DFT results

[HSE06-D3(BJ)//r2SCAN+rVV10] α-cristobalite SiO2(101) surface with a single-silanol density of 4.9 nm⁻², reaction O-H* + MoCl5 → O-MoCl4* + HCl (first ligand exchange), 1.63 nm² cell (remark: r2SCAN+rVV10 missed its lab check on barriers): activation barrier from the adsorbed state = 0.52 eV, TS energy vs. separated reactants = -0.49 eV, activation energy of the reverse reaction starting from an intermediate = 0.66 eV, max(Ej − Ei) over all states i and later states j of the reaction path, including the desorbed state = 0.52 eV